MgCd$_2$Se$_3$ (space group P-3m1, trigonal), (11-20) slab, 7.9 Å thick layer by MS2 -> electron affinity 4.5 eV
Mg2Pd3Zn (space group P4/mmm) by DFT (LDA) -> density of states within about 0.2 eV of the Fermi level 0.287 states/eV per atom
Co$_2$PtPdSi$_2$ (space group P4mm, tetragonal) by DFT-PBEsol -> energy of formation -0.6 eV/atom
SnGe3C4 (space group Cm) by DFT (r2SCAN) -> mean distance from Ge to its 2 nearest neighbours 1.983 Å, mean distance from Sn to its 2 nearest neighbours 2.137 Å
TiCoAs (space group Pnma), (010) surface, 3.7 Å film by DFT-PBEsol -> computed band gap 0.0 eV
CsPbI3 (space group Cmcm), (110) surface, 9.0 Å film by HSE12s (remark: doubtful: it includes the strain energy of another functional's geometry) -> surface energy 0.1 J/m2
CoAg$_2$Al$_2$ (space group I4mm, tetragonal), (110) slab, 14.6 Å thick layer by DFT-PBEsol -> net moment 0.1 μB/atom
SrPb3Ti4O12 (space group Amm2), In substituting for Pb (site 1 of 3), 1 in 6 by hybrid DFT (HSE06) (remark: doubtful) -> computed widest gap near the Fermi level 1.275 eV
Zr$_8$NO$_2$ (space group P-3m1, trigonal) by DFT-PBEsol -> volume 18 Å³/atom
LiLa$_2$FeO$_6$ (space group R-3, rhombohedral), point defect Vac$_{\mathrm{La}}^{×}$, periodic cell with 40 atoms by DFT-PBEsol (remark: not the ground state) -> computed widest gap near the Fermi level 0.678 eV, computed gap between filled and empty levels 0.000 eV
A15 molybdenum, (001) slab, 8.1 Å thick layer by DFT-PBEsol (remark: doubtful) -> density of states within about 0.2 eV of the Fermi level 0.895 states/eV per atom
LiCuAlGaSe$_4$ (space group I-4, tetragonal) by DFT-PBEsol -> mean electron mass 0.15 m_e
Mo2SSe3, Te substituting for Se (site 2 of 3) in a sheet, 1 in 18 by hybrid DFT (HSE06) (remark: doubtful) -> electron affinity 4.0 eV
TeSeO$_4$ (space group Cc, monoclinic), point defect Ti$_{\mathrm{Se}}$, 1 in every 4 substituted by DFT (LDA) -> computed widest gap near the Fermi level 2.725 eV, computed gap between filled and empty levels 2.725 eV
TiSbTe (space group Immm) by DFT (r2SCAN) -> energy of formation -0.6 eV/atom
Ba$_3$Ga$_2$Si$_4$ (space group C2/m, monoclinic), (110) slab, 7.9 Å thick layer by DFT (r2SCAN) -> work function 3.2 eV